Calculated properties

an O vacancy with added SH near the interface of amorphous HfO2 on amorphous In2O3, 0.6 Å into the amorphous In2O3 from interface 1 | TASK (remark: one site in one model; one charge is only metastable; the glass itself may hold the carrier; the passivant doesn't stay bonded at the defect; includes a wider rearrangement of the stack; its depth differs with its charge; the same calculation in HSE06 missed its lab check) | thermodynamic charge-state transition energy (+4/+3) measured from the valence band top of amorphous In2O3 -0.09 eV